When the (110) surface of AgCuNiSn [F-43m] (4.4 Å film) is calculated with MACE-MPA-0 (machine-learned potential), the surface energy σ is 0.77 J/m^2.